PBEsol on HSE06 geometries predicts that sodium at the aluminum position in AlN (charge +1, spin 3/2, about C3v symmetry, nucleus: Al with 4 N at 1.86 to 1.90 Å, 3.22 Å from the atom with the most spin, mean of 3 alike) (remark: the isotropic part lacks core polarization) has an isotropic hyperfine parameter a for ²⁷Al of -4.23 MHz and an axial part b of the aluminum-27 hyperfine interaction (A∥ = A_iso + 2b) of 0.27 MHz.